| Crystal | Space group | Case | Method | Remark | Result | experiment |
|---|---|---|---|---|---|---|
| monoclinic AgNaF2 | Pm, No. 6 | - | SevenNet-l3i5 (machine-learned potential) | - | GH 9.68 GPa; polycrystalline Young's modulus (Hill) 27.25 GPa | - |
| stannite HgCu2GeS4 | - | aluminum-for-mercury substitution, biaxial ε∥ = +1.5% on (001), doping level 1/4 | DFT-PBEsol | - | substitution energy -1.1 eV | - |
| rhombohedral ordered CoGe0.25Si0.75 | R3, No. 146 | neutral vacant silicon site, periodic cell with 32 atoms | DFT-r2SCAN | doubtful: the moment doesn't fit the electron count, so bands are partly filled on this k-mesh | total spin moment ms of the cell 5.555 Bohr magnetons; maximum local spin moment 0.953 Bohr magnetons | - |
| Pt2SnSi | Pmn21 | (100) surface, 7.2 Å film | PET-MAD-S 1.6 (machine-learned potential) | - | surface energy 1.3 J m⁻² | - |
| 4H-carborundum | P63mc, No. 186 | (10-10) slab, H-terminated 8.0 Å slab | PBE0@PBE | - | calculated band gap 4.4 eV | bulk SiC (4H, P63mc): band gap 3.3 eV (approximate) |
| SnTiS4 | - | ultrathin sheet | RPBE | - | electron affinity 6.2 eV | - |
| Ga2NAs | C2/m | (110) surface, 10.2 Å film | PET-MAD-S 1.6 (machine-learned potential) | - | surface energy 0.9 J m⁻² | - |
| monoclinic NbTaO5 | Cm, No. 8 | neutral interstitial hydrogen, periodic cell with 28 atoms | DFT-PBE | doubtful | total spin moment ms of the cell 0.406 Bohr magnetons; maximum local spin moment 0.108 Bohr magnetons | - |
| Be3ZnSTeSe2 | Cm | (010) surface, 7.6 Å film | r2SCAN+D4 | - | electron affinity 3.9 eV | - |
| Ge3Si5 | P3m1 | P substituting for Ge (site 3 of 3), 1 in 12 | MS2 | - | calculated widest DOS gap near the Fermi level EF 0.534 eV; calculated HOMO-LUMO energy gap ΔEHL 0.000 eV | - |
| RhIrO4 | Cmmm | (100) surface, 12.8 Å film | revPBE | - | DOS within ~0.2 eV of EF 0.695 states/eV per atom | - |
| tetragonal Cr2Nb2CN | P4mm, No. 99 | (110) slab, 8.6 Å thick layer | WC | - | DOS within ~0.2 eV of EF 0.623 states/eV per atom | - |
| insoluble anhydrite (calcium sulphate) | - | (001) slab, 7.0 Å thick layer | DFT-PBEsol | - | ionization energy 7.2 eV | - |
| CeCu2SiGe | I4mm | (100) surface, 4.1 Å film | DFT-PBEsol | doubtful | E_vac − EF 3.9 eV | - |
| monoclinic ordered Mg0.75Zn0.25SiO3 | C2, No. 5 | - | PBE+D3(BJ) | - | calculated band gap 4.3 eV | - |
| tetragonal ordered Mg0.5Zn0.5Se | P4/mmm, No. 123 | arsenic-for-selenium substitution (next to 4 Mg and 2 Zn), 1 of 16 replaced | DFT-PBEsol | - | DOS within ~0.4 eV of EF 0.229 states/eV per atom | - |
| HfC (hafnium monocarbide) | - | slab model of the (001) surface, thickness ~9 Å, Nb replacing the outermost Hf atoms | DFT-PBE | - | calculated band gap 0.0 eV | - |
| monoclinic ordered W0.75Mo0.25S1.5Se0.5 | Cm, No. 8 | neutral sulfur-on-selenium antisite defect (next to 3 W), vs. pure elements, 36 atoms/cell | DFT (LDA) | doubtful: it includes the strain energy of another functional's geometry | E_form -0.6 eV | - |
| tetragonal FeRb4SbCl12 | P4/mmm, No. 123 | - | DFT-PBE | - | cell length a 7.262 Å; cell length c 10.62 Å | - |
| trigonal VNb3C2 | P3m1, No. 156 | (11-20) slab, 6.2 Å thick layer | DFT-HSE06 | doubtful: the step to a band edge, which was taken from another method's bands, may not hold here | ionization energy 3.4 eV | - |
| Ta2NbC3 | Immm | (001) surface, 14.3 Å film | DFT-PBE | - | surface energy 3.3 J m⁻² | - |
| trigonal Si5GeC6 | P31m, No. 157 | - | WC | doubtful: it includes the strain energy of another functional's geometry | E_form 0.2 eV per atom | - |
| ZrMo3Te8 | Pm | In substituting for Mo (site 2 of 3), 1 in 6 | DFT (LDA) | - | DOS within ~0.4 eV of EF 0.620 states/eV per atom | - |
| monoclinic PtTaAs2Br2 | Pm, No. 6 | - | DFT-PBE | - | DOS within ~0.2 eV of EF 0.370 states/eV per atom | - |
| tetragonal Al3As2Sb | I-4m2, No. 119 | neutral vacant aluminum site (next to 4 As), vs. pure elements, 54 atoms/cell | revTPSS | doubtful: it includes the strain energy of another functional's geometry | E_form 3.5 eV | - |
| trigonal ZrSeTe | P3m1, No. 156 | ultrathin sheet, 2L | DFT (LDA) | doubtful | E_vac − EF 5.1 eV | - |
| HfTiSe2Te2 | Pm | sheet, 2 layers | r2SCAN+D3(BJ) | doubtful | E_vac − EF 5.0 eV | - |
| orthorhombic Sn2AuSb2 | Aea2, No. 41 | (100) slab, 13.1 Å thick layer | DFT-PBE | doubtful: it includes the strain energy of another functional's geometry | surface energy 0.2 J m⁻² | - |
| monoclinic Hf3Se5Te | Cm, No. 8 | ultrathin sheet, layer count 1 | DFT-PBEsol | - | ionization energy 5.1 eV | - |
| trigonal GaInScN3 | P3m1, No. 156 | - | PET-OMat-S+D3(BJ) (machine-learned potential) | - | bulk modulus K 193 GPa | - |
| Si3N4 (trisilicon tetranitride) | - | slab model of the (0001) surface, thickness ~7 Å, As replacing the outermost N atoms | HSE06@PBE | - | calculated minimum direct energy gap 2.007 eV | - |
| trigonal ordered Mg0.5Zn0.5S0.5Se0.5 | P3m1, No. 156 | (11-20) slab, 10.0 Å thick layer | WC | - | electron affinity 3.6 eV | - |